First-principles data

Task: estimate the PBEsol result for tetragonal Sr2CoOsO6.
Answer: magnetic moment 0.4 μB per atom

Task: estimate the HSE06 result for trigonal Co5RuNi6Cu3 (P31m, no. 157).
Answer: magnetic moment 1.1 μB per atom

Q: What does r2SCAN give for a (100) film of RuRh8 (about 8 Å thick ({110} on the underlying cubic axes), with Ni for the outermost Rh)?
A: The magnetic moment is 0.5 μB per atom.

Task: estimate the HSE06 result for tetragonal TaNb2Mn3(110) (P4/mmm, no. 123) (6.4 Å film).
Answer: magnetic moment 0.8 μB per atom

Q: What does PBEsol give for monoclinic wolframite-type CuWO4(010) (16.6 Å film) (remark: not the ground state; doubtful: two programs disagree under PBEsol)?
A: The magnetic moment is 0.2 μB per atom.

Q: What does PBEsol give for the (010) surface of MnAlSi (Pnma) (9.1 Å film)?
A: The magnetic moment is 0.3 μB per atom.

Task: estimate the HSE06 result for a (0001) film of Pt2Au (about 14 Å thick ({111} on the underlying cubic axes), with Ni for the outermost Pt).
Answer: magnetic moment 0.4 μB per atom

Q: What does r²SCAN+rVV10 give for a sheet of monoclinic LiCrBr4 (P2/m, no. 10) (3 layers)?
A: The magnetic moment is 0.5 μB per atom.